Task: estimate the PBEsol result for Na4AgAlSn2 (C2/m) (remark: doubtful).
Answer: density of states within about 0.2 eV of the Fermi energy 0.154 states/eV per atom